Simulation summary

free pair of neutral osmium and iridium atoms, lowest-energy electronic state found by scalar-relativistic r2SCAN => energy of the HOMO with the atoms 1 Å apart -5.42 eV, energy of the HOMO with the atoms 1.1 Å apart -4.60 eV, energy of the HOMO with the atoms 1.2 Å apart -4.24 eV, energy of the HOMO with the atoms 1.3 Å apart -3.39 eV, energy of the HOMO with the atoms 1.4 Å apart -3.54 eV, energy of the HOMO with the atoms 1.5 Å apart -3.68 eV